First-principles data

1. Sr$_{2}$PbTiO$_{6}$ [P4/mmm, No. 123]: AM05 Debye temperature from elastic wave velocities 494.1 K
2. Ru$_{2}$FeV [Fm-3m, No. 225]: PBEsol Debye temperature from elastic wave velocities 469.1 K
3. AlB2-type vanadium diboride [P6/mmm, No. 191]: r2SCAN+rVV10 Debye temperature from elastic wave velocities 1171 K; vs experiment: Debye temperature 693 K (calorimetric, low temperature, acoustic modes only convention, low-temperature heat capacity)
4. NaO$_{3}$Cl [P2$_{1}$/m, No. 11]: PBEsol Debye temperature from elastic wave velocities 227.7 K; vs experiment: NaO3Cl (cubic, P213): Debye temperature 322.3 K (298 K, from elastic constants, Hill average of room-temperature constants, ultrasonic pulse)